DFT results

crystal & case & functional & remark & C_Q(⁷¹Ga) [MHz] \\
\hline
InGaZnO4 in the amorphous state & Ga atom (bonded to 4 O; 3.91 Å from the defect) at an O vacancy holding one H (charge -1; as H on metal; the missing O was bonded to 1 In, 2 Ga and 1 Zn; nearest metals Ga at 2.0 Å, Zn at 2.0 Å, Ga at 2.2 Å, In at 2.4 Å and Zn at 3.3 Å) & HSE06 on r2SCAN geometries & such values missed their lab check; a learned potential made the glass; it may ionize in a larger cell; metals trap two of the electrons, and in HSE06 such forms are almost never as stable as charge +1 & 19.8 \\